{"formula": "Mg2Si5N8", "sg": "No. 9", "xc": "r2SCAN shifted to the HSE06 gap", "refractive index n (λ → ∞)": 1.93, "ion-clamped dielectric constant": 3.73, "index of refraction n for 589 nm light": 1.96, "Δn (long-wavelength limit)": 0.023, "589 nm birefringence": 0.025, "Abbe number (ν_d)": 46}
{"formula": "Ba2PdPtCu6", "sg": "No. 166", "xc": "r2SCAN", "Drude plasma energy ħΩ_p [eV]": 0.86, "Fermi-surface rms average of v_F [×10⁵ m/s]": 2.82, "ρλ [×10⁻¹⁶ Ω m²]": 208, "lowest free-carrier plasma energy [eV]": 0.63, "maximum plasma frequency [eV]": 0.96, "ρλ product along the best axis [×10⁻¹⁶ Ω m²]": 173}
{"formula": "leiteite (ZnAs2O4)", "xc": "r2SCAN + SOC", "r²SCAN bandgap including SOC [eV]": 3.97}
{"formula": "Er5NiPb3", "sg": "No. 193", "xc": "r2SCAN", "absorption cross section per unit volume of a small sphere in water from 400 to 700 nm [μm²/μm³]": 15, "absorption cross section per unit volume of a small sphere in water from 700 to 1350 nm [μm²/μm³]": 6.3}
{"formula": "Ti2VO2(PO4)2", "sg": "No. 14", "xc": "r2SCAN+U", "formation enthalpy [eV/atom]": -2.85}
{"formula": "Ga2O3", "sg": "No. 206", "xc": "r2SCAN", "hydrostatic pressure coefficient of the energy gap [meV/GPa]": 40.3, "computed band-gap deformation potential dE_g/d ln V [eV]": -8.58, "computed volume deformation potential of the minimum direct band gap [eV]": -8.77, "bulk modulus [GPa]": 213, "experiment": "Ga2O3 (β, C2/m): bulk modulus = 202 GPa"}
{"formula": "Rb2TaOF5", "sg": "No. 107", "xc": "r2SCAN", "atomic volume [Å^3/atom]": 18.9}
{"formula": "Co2Se", "sg": "No. 63", "xc": "r2SCAN+rVV10", "absorptive part of the interband relative permittivity at 0.5 eV": 27, "absorptive part of the interband relative permittivity at 0.75 eV": 21, "absorptive part of the interband relative permittivity at 1 eV": 19, "absorptive part of the interband relative permittivity at 1.25 eV": 24, "absorptive part of the interband relative permittivity at 1.5 eV": 24, "absorptive part of the interband relative permittivity at 2 eV": 19}
{"formula": "ZrNi9Zn2", "sg": "No. 123", "xc": "r2SCAN", "N(E_F) [per eV per atom]": 0.60}
{"formula": "CrFe3Sb4", "sg": "No. 164", "xc": "r2SCAN", "bulk modulus B [GPa]": 77}
{"formula": "Be2Te7Cl6", "sg": "Pnnm", "xc": "r2SCAN+rVV10", "bulk modulus B [GPa]": 22}
{"formula": "CeBiCl6", "sg": "C2/m", "xc": "r2SCAN+rVV10", "m(Ce) [μ_B]": 0.99}